Calculated properties

CdHg4SeS4 [P1]; r2SCAN meta-GGA; average distance d_avg from S to the 4 nearest atoms 2.569 Å